Calculated properties

| compound | case | theory | remark | isotropic ⁷⁵As hyperfine coupling a [MHz] | axial ⁷⁵As hyperfine coupling b (A∥ = a + 2b) [MHz] |
|---|---|---|---|---|---|
| ZB AsGa | tantalum in an interstitial position, charge +2, spin 3/2, about Td symmetry, nucleus: As with 4 Ga at 2.45 to 2.46 Å, 6.34 Å from the atom with the most spin, mean of 24 alike | DD-PBE0 on HSE06 geometries | the isotropic part lacks core polarization | 2.19 | 0.41 |